First-principles data

H-passivated Si(001)-(2×1) with rebonded SB step edges, reaction Si2H6(g) + H* → Si2H5* + H2(g) (exchange with a surface group; the molecule's Si atom gives one of its own H atoms to the leaving group, and takes the surface's) at a surface Si atom that is rebonded to a step, surface cell area 4.73 nm² / transition-state theory on RPBE//r²SCAN+rVV10 (remark: not checked against measurements) / log rate (base 10, s⁻¹ per free site) with the gas at 1 Torr as the initial state, at 400 °C: -13.2 / log rate (base 10, s⁻¹ per free site) with the gas at 1 Torr as the initial state, at 600 °C: -9.3 / log rate (base 10, s⁻¹ per free site) with the gas at 1 Torr as the initial state, at 800 °C: -6.8 / log rate (base 10, s⁻¹ per free site) with the gas at 1 Torr as the initial state, at 1000 °C: -5.0